Simulation summary

Crystal & System & Theory & Remark & Result \\
\hline
InGaZnO4 (R3m) doped with tin to 4.9×10²⁰ atoms/cm³ (4% of the zinc sites) & Ga/Zn layer-ordered crystal, periodic neutral dopants, pristine r2SCAN cell, no SOC & TASK on r2SCAN geometries & not checked against measurements & number of free electrons per dopant atom 2 \\
Ti_Zn-doped Zn2SnO4 (P4122) at 3.12% Zn-site occupancy, 7.7×10²⁰ cm⁻³ & periodically repeated neutral dopants, site with 6 O neighbors, r2SCAN lattice constants of the pristine host, no SOC & r2SCAN & not checked against measurements; one dopant per cell can't show mixed charge states & number of free electrons per dopant atom 1 \\
MgZnO2 (Pmc2₁) with Cl replacing 1.56% of the O atoms, a dopant density of 6.6×10²⁰ cm⁻³ & ordered alloy, periodic array of neutral dopants, site beside 2 Mg and 2 Zn, at the undoped r2SCAN lattice, site symmetry m, no spin-orbit coupling & TASK on r2SCAN geometries & not checked against measurements; another form is close in energy, and other methods may prefer it & number of free electrons per dopant atom 1 \\
α-Ga2O3 (R-3c) with Sn on 6.25% of the Ga sites (2.6×10²¹ cm⁻³) & periodic array of neutral dopants, at the undoped r2SCAN lattice, no spin-orbit coupling & LAK on r2SCAN geometries & not checked against measurements & number of free electrons per dopant atom 1 \\
F-43m InSb host with selenium incorporated at 1.56% of the antimony lattice positions (2.3×10²⁰ cm⁻³) & periodic dopant array, charge state q = 0, cell fixed to the undoped r2SCAN+rVV10 lattice, no SOC & r2SCAN & not checked against measurements & number of free electrons per dopant atom 1 \\
heavily silicon-doped GaAlAs2 (P-4m2) with 12.5% aluminum-site substitution (1.4×10²¹ cm⁻³) & periodically doped ordered alloy, neutral impurities, r2SCAN cell parameters from before doping, excluding SOC & HSE06 on r2SCAN geometries & not checked against measurements & number of free electrons per dopant atom 1; theoretical energy gap of the pure host crystal 1.824 eV \\
bulk BAs (F-43m) in which Ge substitutes for 6.25% of the B (N_Ge = 2.3×10²¹ cm⁻³) & neutral dopants in a periodic supercell, undoped r2SCAN lattice parameters, without SOC & LAK on r2SCAN geometries & not checked against measurements & number of free electrons per dopant atom 1 \\
ZnO (P63mc) with P on 6.25% of the Zn sites (2.6×10²¹ cm⁻³) & periodic array of neutral dopants, at the undoped r2SCAN lattice, site symmetry m, no spin-orbit coupling & HSE06 on r2SCAN geometries & not checked against measurements; one dopant per cell can't show mixed charge states & number of free electrons per dopant atom 1 \\
Pmc21 MgZnO2 doped with 1.3×10^21 cm^-3 Si on Mg sites (6.25% substitution) & periodically doped ordered alloy, neutral impurities, r2SCAN cell parameters from before doping, excluding SOC & LAK on r2SCAN geometries & not checked against measurements & number of free electrons per dopant atom 2 \\